Relaxed structures from a DFT study of the Ga vacancy at the Ga core of the Lomer edge dislocation in GaAs (F-43m)

They can include metastable forms and reference structures, such as a clean host or a free molecule. Learned potentials proposed many of the starting structures, and made any amorphous part.

The defect in the dipole's cell (As280Ga279, charge +3), relaxed in r2SCAN:
559
Lattice="19.9079 -20.1493 -2.0116 19.9108 20.1493 1.9971 0 0 16.0337" pbc="T T T"
Ga 19.957 -18.006 -0.005
As 22.052 -16.559 -0.006
As 18.08 -16.518 -0.009
Ga 24.436 -12.271 -0.007
Ga 16.556 -12.164 -0.008
Ga 20.442 -12.249 -0.012
Ga 12.636 -12 -0.009
As 26.506 -10.862 -0.004
As 18.528 -10.755 -0.017
As 22.452 -10.807 -0.01
As 10.614 -10.7 -0.006
As 14.647 -10.704 -0.007
Ga 8.627 -6.71 -0.016
Ga 12.632 -6.73 -0.011
Ga 16.504 -6.572 -0.022
Ga 20.372 -6.483 -0.009
Ga 24.376 -6.461 -0.008
Ga 28.467 -6.361 -0.006
Ga 32.586 -6.362 -0.006
As 10.639 -5.419 -0.012
As 6.744 -5.227 -0.01
As 14.492 -5.22 -0.028
As 18.353 -5.041 -0.009
As 22.311 -5.024 -0.008
As 26.351 -4.967 -0.008
As 34.702 -4.969 -0.009
As 30.527 -4.844 -0.008
Ga 8.82 -1.455 0.014
Ga 5.487 -0.839 0.005
Ga 15.755 -0.843 0.003
Ga 1.534 -0.749 0.002
Ga 19.704 -0.747 -0.004
Ga 23.726 -0.7 -0.008
Ga 37.328 -0.702 -0.013
Ga 27.818 -0.623 -0.009
Ga 33.235 -0.623 -0.011
Ga 12.395 -1.385 0.065
As 19.561 -19.403 1.999
Ga 18.301 -15.108 1.996
Ga 22.263 -15.134 2
As 20.33 -13.671 1.995
As 24.349 -13.724 2
As 16.484 -13.538 1.994
Ga 10.618 -9.358 1.992
Ga 14.641 -9.361 1.994
Ga 18.534 -9.367 1.989
Ga 22.458 -9.365 1.996
Ga 26.5 -9.372 2
Ga 30.526 -9.372 2.002
As 8.615 -8.03 1.996
As 12.633 -8.046 1.997
As 16.574 -7.937 1.985
As 20.469 -7.902 1.996
As 24.459 -7.919 1.998
As 28.51 -7.857 1.999
Ga 10.622 -4.105 1.976
Ga 6.8 -3.897 2.013
Ga 14.448 -3.902 2.001
Ga 18.184 -3.642 2.002
Ga 22.136 -3.599 1.998
Ga 26.221 -3.515 1.997
Ga 34.834 -3.516 1.995
Ga 30.528 -3.353 1.996
As 5.117 -2.215 2.018
As 16.123 -2.214 2.017
As 20.049 -2.146 2.001
As 24.055 -2.115 1.997
As 37 -2.117 1.992
As 28.222 -2.022 1.996
As 32.832 -2.022 1.994
Ga 4.064 2.113 2.017
Ga 17.169 2.118 2.017
Ga 21.189 2.15 2.001
Ga 25.125 2.2 1.996
Ga 35.929 2.197 1.99
Ga 28.792 2.674 1.992
Ga 32.26 2.674 1.991
As 10.614 3.171 2.029
As 6.255 3.49 2.01
As 14.98 3.498 2.021
As 19.091 3.593 2.004
As 23.066 3.639 1.998
As 26.768 3.924 1.991
As 34.285 3.921 1.989
As 30.526 4.27 1.991
Ga 8.6 7.761 2.014
Ga 12.634 7.76 2.015
Ga 16.706 7.874 2.008
Ga 20.703 7.898 1.998
Ga 24.604 8.006 1.988
Ga 28.507 8.149 1.992
As 10.617 9.273 2.009
As 14.636 9.285 2.008
As 18.691 9.337 2.003
As 22.617 9.395 1.993
As 26.515 9.474 1.98
Ga 24.645 13.576 1.991
Ga 16.77 13.687 2.003
Ga 20.775 13.666 2
As 18.835 15.123 2
As 22.796 15.107 1.997
As 8.811 -2.57 2.099
As 12.436 -2.573 2.104
Ga 8.214 1.966 2.064
Ga 13.011 1.992 2.087
Ga 19.958 -18.006 4.005
As 22.051 -16.56 4.004
As 18.08 -16.519 4.002
Ga 24.435 -12.269 4.005
Ga 16.558 -12.164 3.996
Ga 20.443 -12.248 4
Ga 12.635 -11.999 3.997
As 26.507 -10.861 4.006
As 18.53 -10.756 3.998
As 22.451 -10.806 4.004
As 10.614 -10.7 3.992
As 14.648 -10.707 3.991
Ga 8.64 -6.697 4.003
Ga 12.608 -6.71 3.997
Ga 16.512 -6.585 3.996
Ga 20.375 -6.483 4.002
Ga 24.377 -6.46 4.002
Ga 28.468 -6.36 4.002
Ga 32.586 -6.361 4.002
As 10.627 -5.383 4.005
As 6.737 -5.24 4.02
As 14.506 -5.247 4.003
As 18.356 -5.046 4.006
As 22.314 -5.025 4.003
As 26.352 -4.966 4.002
As 34.702 -4.968 4
As 30.527 -4.843 4.001
Ga 11.827 -1.165 4.042
Ga 5.537 -0.816 4.023
Ga 15.702 -0.815 4.022
Ga 1.539 -0.743 4.012
Ga 19.7 -0.743 4.007
Ga 23.728 -0.699 4.002
Ga 37.327 -0.701 3.997
Ga 27.818 -0.622 4
Ga 33.235 -0.622 3.998
As 7.738 0.552 4.026
As 13.498 0.556 4.035
As 3.679 0.706 4.013
As 17.558 0.707 4.011
As 21.584 0.75 4.004
As 25.62 0.816 4.002
As 35.434 0.813 3.995
As 29.282 1.339 3.997
As 31.769 1.339 3.996
Ga 10.616 4.702 4.033
Ga 6.41 4.938 4.018
Ga 14.821 4.939 4.029
Ga 18.88 5.012 4.015
Ga 22.851 5.055 4.004
Ga 26.674 5.291 3.998
Ga 34.376 5.29 3.993
Ga 30.525 5.565 3.995
As 8.579 6.251 4.018
As 12.653 6.25 4.021
As 16.794 6.421 4.019
As 20.813 6.479 4.008
As 24.669 6.633 3.998
As 28.511 6.819 3.995
As 32.538 6.819 3.991
Ga 14.646 10.776 4.012
Ga 18.687 10.781 4.009
Ga 22.615 10.784 3.999
Ga 26.517 10.801 3.994
As 16.686 12.228 4.009
As 20.677 12.246 4.005
As 24.574 12.213 3.998
As 12.635 12.292 4.011
Ga 22.969 16.509 4.006
Ga 19.013 16.55 4.005
As 21.099 18.002 4.005
Ga 9.401 -1.177 4.062
As 19.572 -19.407 6.009
Ga 18.298 -15.103 6.006
Ga 22.263 -15.134 6.007
As 20.33 -13.671 6.005
As 24.35 -13.726 6.009
As 16.481 -13.531 6.005
Ga 10.614 -9.369 5.996
Ga 14.643 -9.371 5.993
Ga 18.528 -9.365 6.004
Ga 22.451 -9.359 6.009
Ga 26.497 -9.369 6.009
Ga 30.526 -9.37 6.009
As 12.63 -8.077 5.973
As 8.634 -8.013 6.018
As 16.568 -7.941 6.005
As 20.459 -7.896 6.012
As 24.454 -7.916 6.009
As 28.508 -7.855 6.008
Ga 10.632 -4.057 6.015
Ga 6.846 -3.864 6.017
Ga 14.437 -3.895 6.014
Ga 18.171 -3.633 6.009
Ga 22.127 -3.594 6.007
Ga 26.216 -3.513 6.005
Ga 34.837 -3.514 6.004
Ga 30.527 -3.351 6.005
As 8.813 -2.53 6.013
As 12.468 -2.545 5.981
As 5.133 -2.21 6.021
As 16.12 -2.213 6.012
As 20.043 -2.144 6.011
As 24.05 -2.114 6.007
As 37.004 -2.117 6.002
As 28.219 -2.021 6.005
As 32.833 -2.022 6.003
Ga 8.197 1.947 6.024
Ga 13.02 1.954 6.027
Ga 4.062 2.11 6.018
Ga 17.164 2.094 6.025
Ga 21.183 2.145 6.012
Ga 25.122 2.199 6.008
Ga 35.929 2.198 5.999
Ga 28.791 2.674 6.002
Ga 32.259 2.674 6
As 10.614 3.147 6.023
As 6.25 3.485 6.019
As 14.977 3.476 6.035
As 19.082 3.581 6.019
As 23.061 3.636 6.008
As 26.766 3.923 6.004
As 34.285 3.921 5.999
As 30.525 4.27 6
Ga 8.601 7.76 6.02
Ga 12.634 7.759 6.022
Ga 16.705 7.875 6.024
Ga 20.706 7.905 6.013
Ga 24.602 8.006 6.005
Ga 28.507 8.15 5.996
As 10.617 9.273 6.019
As 14.636 9.286 6.019
As 18.691 9.339 6.018
As 22.62 9.401 6.01
As 26.513 9.471 6.006
Ga 24.641 13.573 6.007
Ga 16.77 13.688 6.013
Ga 20.775 13.668 6.01
As 18.834 15.124 6.01
As 22.794 15.107 6.012
Ga 11.74 -1.012 7.694
Ga 12.617 -6.723 7.945
Ga 19.961 -18.004 8.01
As 22.055 -16.56 8.011
As 18.082 -16.518 8.009
Ga 24.434 -12.269 8.011
Ga 16.55 -12.156 8.009
Ga 20.441 -12.249 8.009
Ga 12.636 -11.997 8.006
As 26.507 -10.862 8.012
As 18.528 -10.757 8.009
As 22.45 -10.807 8.01
As 10.621 -10.692 8.009
As 14.642 -10.695 8.007
Ga 8.685 -6.662 8.023
Ga 16.48 -6.569 8.009
Ga 20.349 -6.47 8.017
Ga 24.364 -6.456 8.013
Ga 28.463 -6.359 8.012
Ga 32.588 -6.36 8.011
As 10.677 -5.353 8.027
As 6.787 -5.208 8.029
As 14.481 -5.231 8.017
As 18.318 -5.032 8.019
As 22.292 -5.019 8.014
As 26.341 -4.965 8.01
As 34.708 -4.967 8.009
As 30.525 -4.844 8.009
Ga 9.354 -1.236 8.015
Ga 15.67 -0.854 8.034
Ga 5.569 -0.804 8.018
Ga 1.558 -0.74 8.019
Ga 19.667 -0.743 8.017
Ga 23.71 -0.699 8.011
Ga 37.337 -0.699 8.005
Ga 27.81 -0.622 8.009
Ga 33.238 -0.622 8.007
As 7.758 0.557 8.028
As 3.695 0.703 8.022
As 17.523 0.682 8.031
As 21.563 0.74 8.017
As 25.609 0.811 8.012
As 35.439 0.811 8.004
As 29.28 1.337 8.006
As 31.768 1.337 8.004
Ga 10.616 4.695 8.016
Ga 6.411 4.936 8.021
Ga 14.808 4.92 8.04
Ga 18.876 5.014 8.018
Ga 22.848 5.053 8.012
Ga 26.678 5.296 8.007
Ga 34.376 5.293 8.001
Ga 30.526 5.567 8.003
As 8.58 6.247 8.021
As 12.65 6.246 8.025
As 16.782 6.41 8.029
As 20.811 6.477 8.015
As 24.667 6.628 8.008
As 28.516 6.826 8.005
As 32.538 6.823 8
Ga 14.647 10.779 8.021
Ga 18.695 10.788 8.02
Ga 22.627 10.795 8.017
Ga 26.535 10.818 8.011
As 16.691 12.231 8.019
As 24.589 12.225 8.022
As 12.636 12.294 8.019
As 20.687 12.253 8.018
Ga 22.988 16.523 8.013
Ga 19.021 16.555 8.014
As 21.108 18.003 8.013
As 13.502 0.541 8.062
Ga 13.788 -3.85 9.949
As 19.582 -19.408 10.012
Ga 18.298 -15.104 10.012
Ga 22.264 -15.134 10.014
As 20.331 -13.672 10.014
As 24.349 -13.725 10.015
As 16.48 -13.532 10.012
Ga 18.524 -9.365 10.013
Ga 22.451 -9.362 10.014
Ga 26.497 -9.372 10.016
Ga 30.525 -9.37 10.016
Ga 10.64 -9.347 10.01
Ga 14.621 -9.349 10.008
As 8.635 -8.023 10.008
As 12.633 -8.015 10.001
As 16.565 -7.939 10.007
As 20.458 -7.9 10.013
As 24.453 -7.918 10.014
As 28.507 -7.856 10.015
Ga 11.253 -3.937 9.954
Ga 7.088 -3.831 10.012
Ga 17.944 -3.627 10.013
Ga 22.042 -3.591 10.014
Ga 26.185 -3.514 10.013
Ga 34.851 -3.515 10.012
Ga 30.522 -3.357 10.013
As 9.197 -2.586 10.027
As 15.719 -2.3 10.016
As 5.299 -2.223 10.019
As 19.886 -2.167 10.014
As 23.99 -2.121 10.014
As 37.032 -2.119 10.009
As 28.199 -2.025 10.013
As 32.84 -2.024 10.011
Ga 12.96 1.945 10.039
Ga 8.212 1.962 10.012
Ga 4.069 2.114 10.019
Ga 17.157 2.106 10.02
Ga 21.178 2.148 10.015
Ga 25.12 2.201 10.013
Ga 35.93 2.199 10.006
Ga 28.791 2.674 10.009
Ga 32.259 2.673 10.007
As 10.601 3.163 10.026
As 6.255 3.486 10.026
As 14.951 3.454 10.049
As 19.078 3.586 10.02
As 23.058 3.635 10.015
As 26.766 3.924 10.01
As 34.284 3.922 10.006
As 30.525 4.27 10.007
Ga 8.601 7.76 10.022
Ga 12.631 7.76 10.025
Ga 16.706 7.878 10.024
Ga 20.704 7.902 10.018
Ga 24.604 8.005 10.012
Ga 28.515 8.156 10.01
As 10.616 9.274 10.024
As 14.635 9.286 10.024
As 18.692 9.339 10.022
As 22.619 9.395 10.015
As 26.515 9.468 10.011
Ga 24.683 13.602 10.026
Ga 16.779 13.692 10.022
Ga 20.796 13.678 10.022
As 18.85 15.128 10.02
As 22.824 15.119 10.021
As 10.7 -5.328 11.935
As 14.452 -5.201 11.938
As 11.974 -1.385 11.926
Ga 19.962 -18.007 12.016
As 22.059 -16.564 12.016
As 18.083 -16.52 12.015
Ga 24.435 -12.27 12.019
Ga 16.55 -12.158 12.014
Ga 20.442 -12.249 12.018
Ga 12.636 -11.998 12.017
As 26.507 -10.863 12.02
As 18.528 -10.757 12.016
As 22.451 -10.808 12.017
As 10.622 -10.69 12.012
As 14.642 -10.696 12.01
Ga 8.698 -6.651 11.983
Ga 16.465 -6.552 11.993
Ga 20.348 -6.472 12.009
Ga 24.363 -6.457 12.015
Ga 28.462 -6.36 12.018
Ga 32.588 -6.361 12.018
As 6.782 -5.218 11.989
As 18.316 -5.031 12.006
As 22.289 -5.019 12.015
As 26.34 -4.966 12.017
As 34.708 -4.968 12.016
As 30.525 -4.845 12.019
Ga 9.473 -1.198 12.025
Ga 5.599 -0.812 12.016
Ga 15.637 -0.837 11.996
Ga 1.571 -0.742 12.024
Ga 19.657 -0.747 12.012
Ga 23.705 -0.699 12.016
Ga 37.342 -0.7 12.012
Ga 27.809 -0.622 12.015
Ga 33.239 -0.622 12.013
As 7.829 0.556 12.019
As 3.723 0.7 12.021
As 17.504 0.685 12.01
As 21.553 0.739 12.014
As 25.605 0.811 12.016
As 35.443 0.811 12.01
As 29.28 1.337 12.012
As 31.769 1.337 12.011
Ga 10.613 4.712 12.022
Ga 6.411 4.939 12.025
Ga 14.814 4.937 12.031
Ga 18.876 5.014 12.022
Ga 22.848 5.052 12.018
Ga 26.678 5.294 12.014
Ga 34.376 5.292 12.01
Ga 30.528 5.566 12.011
As 8.577 6.254 12.028
As 12.651 6.253 12.03
As 16.788 6.418 12.027
As 20.811 6.477 12.021
As 24.667 6.627 12.015
As 28.517 6.824 12.012
As 32.539 6.824 12.009
Ga 14.647 10.777 12.027
Ga 18.694 10.787 12.024
Ga 22.624 10.789 12.018
Ga 26.535 10.812 12.014
As 16.691 12.23 12.025
As 24.587 12.215 12.013
As 12.636 12.292 12.026
As 20.687 12.25 12.02
Ga 23.089 16.53 12.019
Ga 19.062 16.557 12.022
As 21.18 17.997 12.02
Ga 12.62 -6.731 12.054
As 13.419 0.55 12.087
As 19.561 -19.403 14.022
Ga 18.299 -15.105 14.019
Ga 22.266 -15.137 14.021
As 20.333 -13.675 14.019
As 24.352 -13.729 14.022
As 16.481 -13.532 14.019
Ga 10.615 -9.369 14.025
Ga 14.645 -9.372 14.021
Ga 18.521 -9.356 14.013
Ga 22.45 -9.36 14.019
Ga 26.497 -9.371 14.023
Ga 30.525 -9.371 14.026
As 12.633 -8.073 14.034
As 8.64 -8.004 13.991
As 16.557 -7.925 14.002
As 20.458 -7.895 14.016
As 24.453 -7.917 14.02
As 28.507 -7.856 14.023
Ga 10.62 -4.145 14.01
Ga 6.808 -3.893 14.003
Ga 14.44 -3.906 13.965
Ga 18.166 -3.639 14.018
Ga 22.122 -3.596 14.022
Ga 26.214 -3.513 14.021
Ga 34.838 -3.515 14.02
Ga 30.526 -3.353 14.021
As 8.839 -2.573 13.954
As 12.406 -2.547 14.016
As 5.133 -2.206 14.016
As 16.105 -2.208 14.012
As 20.033 -2.143 14.02
As 24.044 -2.115 14.02
As 37.006 -2.117 14.016
As 28.217 -2.022 14.02
As 32.834 -2.023 14.018
Ga 8.23 1.972 14.001
Ga 12.944 2.007 14.04
Ga 4.075 2.11 14.022
Ga 17.147 2.099 14.015
Ga 21.176 2.143 14.018
Ga 25.12 2.199 14.02
Ga 35.931 2.198 14.014
Ga 28.792 2.674 14.016
Ga 32.259 2.673 14.015
As 10.595 3.193 14.043
As 6.263 3.486 14.029
As 14.956 3.479 14.03
As 19.073 3.579 14.02
As 23.057 3.632 14.019
As 26.765 3.922 14.017
As 34.285 3.921 14.014
As 30.526 4.269 14.016
Ga 8.602 7.761 14.034
Ga 12.631 7.761 14.035
Ga 16.706 7.877 14.031
Ga 20.705 7.901 14.024
Ga 24.603 8.003 14.018
Ga 28.516 8.155 14.014
As 10.616 9.274 14.033
As 14.635 9.285 14.032
As 18.692 9.339 14.028
As 22.619 9.395 14.021
As 26.515 9.466 14.014
Ga 24.674 13.589 14.007
Ga 16.779 13.69 14.027
Ga 20.793 13.674 14.021
As 18.849 15.127 14.023
As 22.823 15.115 14.015
As 7.736 0.628 16.042
As 3.67 0.72 16.036
As 17.564 0.723 16.035
As 21.582 0.752 16.028
As 25.618 0.815 16.025
As 35.435 0.813 16.019
As 29.282 1.339 16.021
As 31.769 1.339 16.02
Ga 6.416 4.936 16.038
Ga 14.813 4.936 16.041
Ga 18.875 5.009 16.027
Ga 22.847 5.049 16.024
Ga 26.678 5.294 16.02
Ga 34.377 5.291 16.018
Ga 30.527 5.565 16.02
As 8.578 6.255 16.043
As 12.651 6.253 16.043
As 16.788 6.417 16.033
As 20.809 6.473 16.026
As 24.666 6.625 16.021
As 28.516 6.825 16.018
As 32.539 6.822 16.017
Ga 14.647 10.776 16.036
Ga 18.694 10.785 16.031
Ga 22.626 10.791 16.022
Ga 26.539 10.821 16.007
As 16.69 12.229 16.032
As 24.589 12.223 16.014
As 12.636 12.292 16.035
As 20.686 12.25 16.025
Ga 22.982 16.512 16.024
Ga 19.022 16.552 16.029
As 21.112 18.004 16.024
As 13.506 0.669 16.065
Ga 10.612 4.714 16.06
